According to revPBE, an As$_\text{S}$ center in InTaS$_2$Se$_2$ [#14] (6.25% As) (remark: doubtful: the average over energy may be far from the value at the Fermi level itself, and can even change the other way) has a density of states within about 0.4 eV of the Fermi energy of 0.303 states/eV per atom. At the DFT-r2SCAN level, the (11-20) surface of Nb2CSb MAX phase [P63/mmc] (5.0 Å film) shows a work function φ of 4.1 eV.